Calculated properties

infinite-layer SrCuO2 (P4/mmm), Si substituting for Cu, 25% Si by MVS -> density of states within about 0.4 eV of the Fermi level 0.487 states/eV per atom